compound  symmetry  theory  result  experiment
MnV$_2$O$_4$  I4$_1$/amd, no. 141  r²SCAN  ρ 4.82 g/cm3; E$_{coh}$ 5.90 eV atom⁻¹  MnV2O4 (cubic spinel, Fd-3m): density = 4.74 g/cm³ (X-ray density)
ThMnCo$_4$  P-6m2, no. 187  r²SCAN  ρ 9.83 g/cm3; decomposition energy (negative if stable) 47 meV atom⁻¹; E$_{coh}$ 4.77 eV atom⁻¹; electronic DOS g(E$_F$) 0.78 per eV per atom  -
Mg$_2$CdSe$_3$  Cc, no. 9  r²SCAN  ρ 4.07 g/cm3; decomposition energy (negative if stable) 4 meV atom⁻¹; E$_{coh}$ 3.24 eV atom⁻¹  -
RhPS  P213  r2SCAN+rVV10  ρ 6.11 g/cm3; decomposition energy (negative if stable) 17 meV atom⁻¹; E$_{coh}$ 5.02 eV atom⁻¹  RhPS (pyrite type): density = 6.14 g/cm³ (298 K, X-ray density)
SiP  R3m, no. 160  r²SCAN  ρ 2.28 g/cm3; decomposition energy (negative if stable) 5 meV atom⁻¹; E$_{coh}$ 4.20 eV atom⁻¹  SiP (Cmc21): density = 2.4 g/cm³ (powder)
Zr$_5$Co$_{19}$P$_{12}$  P-62m, no. 189  r²SCAN  ρ 7.55 g/cm3; decomposition energy (negative if stable) -27 meV atom⁻¹; E$_{coh}$ 5.26 eV atom⁻¹; electronic DOS g(E$_F$) 0.42 per eV per atom  -
CrMn$_3$P$_4$  Pm, no. 6  r²SCAN  ρ 5.12 g/cm3; decomposition energy (negative if stable) 13 meV atom⁻¹; E$_{coh}$ 3.89 eV atom⁻¹; electronic DOS g(E$_F$) 0.46 per eV per atom  -
Zr$_2$InC MAX phase  -  r²SCAN  ρ 6.98 g/cm3; decomposition energy (negative if stable) -37 meV atom⁻¹; E$_{coh}$ 6.17 eV atom⁻¹; electronic DOS g(E$_F$) 0.26 per eV per atom  density = 7.1 g/cm³